Computed values

clean InN (112̄0), reaction H2O(g) → OH* + H* (dissociative adsorption; OH goes to the In atom and H to the N atom) at two bonded surface atoms (bare In and bare N), 1.40 nm² cell
functional: r2SCAN+rVV10
length of the new O-In bond in the product: 2.02 Å
length of the new H-N bond in the product: 1.02 Å